Q: What does MS2 give for AsB4PSb2 in Amm2 (+1.5% biaxial (010) strain at constant perpendicular cell length)?
A: The computed energy gap is 0.94 eV.

Q: What does hybrid DFT (HSE06) give for Ge9Sn7 in P3m1?
A: The computed energy gap is 0.00 eV.

Q: What does WC give for MgO2V in C2/m (-1% strain applied along the [100] axis)?
A: The computed energy gap is 0.23 eV.

Task: estimate the hybrid DFT (HSE06) result for AlScZr4 in Cmmm.
Answer: computed energy gap 0.00 eV